First-principles data

Compound  Symmetry  Theory  Shear modulus [GPa]  Young's modulus [GPa]
cubic Ga27SbAs26  No. 216  r2SCAN meta-GGA  47  116
Ga27As26P  F-43m  r2SCAN meta-GGA  48  118
cubic RhCu26  No. 225  r2SCAN meta-GGA  53  143
YCu26  Fm-3m  r2SCAN meta-GGA  47  128